* the aqueous oxidation of the Si-C bond of Si(OH)3-CH3 (a cluster model of a low-k organosilicate) by H2O2, 3 further explicit waters, etchant at 1 mol/L, multistep oxidation: LC-ωPBE-D3(BJ)/SMD//B3LYP-D4 (remark: this method missed its lab check) Gibbs energy barrier at 25 °C (largest rise from the reactants or any minimum reached first) 199.8 kJ/mol, log10 of the Eyring rate per bond in s⁻¹ (25 °C, 1 mol/L of etchant) -22.2
* reaction Ta(N(CH3)2)5* → Ta(CH3NCH2)(N(CH3)2)4* + H* on Si-terminated TaSi2(10-12): harmonic transition-state theory on optB88-vdW//rev-vdW-DF2 (remark: the same calculation in rev-vdW-DF2 missed its lab check on barriers; the barrier may be too low, as DFT didn't follow the whole path) log10 of the forward rate constant in s⁻¹ (200 °C) 9.8, log10 of the forward rate constant in s⁻¹ (300 °C) 10.5, log10 of the forward rate constant in s⁻¹ (400 °C) 11.0, log10 of the backward rate constant in s⁻¹ (300 °C, per site at unit coverages) 11.2, log10 of the reaction probability per collision from the gas (300 °C) 0.0
* CHNH$_{2}$* → CHNH* + H* step on ruthenium/silicon-terminated CsCl-type RuSi(110): optB88-vdW//rev-vdW-DF2 (remark: not checked against measurements) reaction energy (each species adsorbed separately) 0.15 eV
* gas-phase dissociative electron attachment e⁻ + ZrMeCl → ZrCl⁻ + CH3: ωB97M-V//ωB97X-D3(BJ) (remark: not checked against measurements; a ground state's spin is unsure) thermochemical threshold energy at 0 K 1.99 eV